GAM gives Ga2AlN2P (Imm2) an extinction coefficient at 193 nm of 1.925.
GGA-PBEsol gives BaIrPb (P4/nmm) (at 8 GPa) (remark: doubtful: two programs disagree under PBEsol) an extinction coefficient at 193 nm of 1.956.
GGA-PBEsol gives FeAu3F7 (Cmmm) (remark: doubtful: two programs disagree under PBEsol) an extinction coefficient at 193 nm of 0.770.
GGA-PBEsol gives Be6CdHgTe8 (F-43m) an extinction coefficient at 193 nm of 2.545 and an optical anisotropy Δn (n_e − n_o) of 0.000.
GGA-PBEsol predicts that IrBO3 (R-3c) (remark: doubtful: two programs disagree under PBEsol) has an extinction coefficient at 193 nm of 1.290.
DFT-LDA gives KSrSb (P4/nmm) an extinction coefficient at 193 nm of 1.082.
GGA-PBEsol predicts that K2O (Pnma) has an extinction coefficient at 193 nm of 0.891.
M11-L predicts that Ga4Al4P5As3 (Pmm2) (at 8 GPa) (remark: doubtful) has an extinction coefficient at 193 nm of 2.912.
SOGGA predicts that CsAs4N3O6 (P6/mmm) has an extinction coefficient at 193 nm of 1.321, a mean long-wavelength refractive index of 1.882 and an optical anisotropy Δn (n_e − n_o) of -0.135.
r2SCAN meta-GGA predicts that NaScW2O8 (P-3m1) (remark: doubtful: two programs disagree under PBEsol) has an extinction coefficient at 193 nm of 1.248.
r2SCAN meta-GGA predicts that cubic perovskite KNbO3 (uniaxial strain ∥ [001]: +1%) (remark: doubtful: two programs disagree under PBEsol) has an extinction coefficient at 193 nm of 0.409.
GGA-PBEsol gives K2LiAgBr2Cl2 (Pmm2) an extinction coefficient at 193 nm of 0.649.